Computed values

Formula, Space group, System, Method, Remark, ⁸⁹Y isotropic hyperfine coupling constant [MHz], ⁸⁹Y uniaxial hyperfine constant (A∥ − a_iso)/2 [MHz]
cubic Y2O3, "Ia-3, cubic", "Al_Y-Zr_Y, charge 0, spin 1/2, on the Y site with 6 O at a mean 2.28 Å and the Y site with 6 O at a mean 2.28 Å, about C1 symmetry, nucleus: Y with 6 O at 2.24 to 2.39 Å, 3.84 Å from the atom with the most spin", r²SCAN on HSE06 geometries, "hardly checked against measurements for such a metal; the orbital term is left out, and may be large; the isotropic part lacks core polarization", -15.6, -2.40
hexagonal La2O3, P-3m1, "Y on La's site next to interstitial O, charge -1, spin 1/2, about Cs symmetry, nucleus: Y with 7 O at 2.17 to 3.03 Å, part of the defect, 2.17 Å from the atom with the most spin", HSE, this charge is never the stable one; the isotropic part lacks core polarization, 1.84, -0.87